DFT results

We ran r2SCAN+rVV10 shifted to the HSE06 gap on PaTlCsCl6 in #163 and found that its direct absorption onset at α = 1 μm⁻¹ is 4.34 eV, its computed absorption edge offset above E_g is 1.35 eV, its direct absorption onset at α = 10 μm⁻¹ is 6.00 eV, its α at 589 nm (direct transitions only) is 0.00 per μm and its theoretical maximum power conversion efficiency of a 0.5 μm thick solar cell from direct absorption is 0.3 %.
We ran r2SCAN shifted to the HSE06 gap on TaLaCa2O6 in #12 and found that its direct absorption onset at α = 1 μm⁻¹ is 5.37 eV, its computed absorption edge offset above E_g is 0.43 eV, its direct absorption onset at α = 10 μm⁻¹ is 5.87 eV, its α at 589 nm (direct transitions only) is 0.00 per μm and its theoretical maximum power conversion efficiency of a 0.5 μm thick solar cell from direct absorption is 0.0 %.